{"compound": "HgGaAlTe2SSe", "space_group": "P1", "method": "HSE06", "remark": "doubtful: it includes the strain energy of another functional's geometry", "ΔH_mix relative to HgGaAlS3Se (P1) and HgGaAlTe3Se (P1) [meV per atom]": 12.26}